DFT results

crystal & space group & system & theory & WF [eV] \\
\hline
Zr$_3$GeN & Cmcm & (132) facet & DFT-r2SCAN & 3.5 \\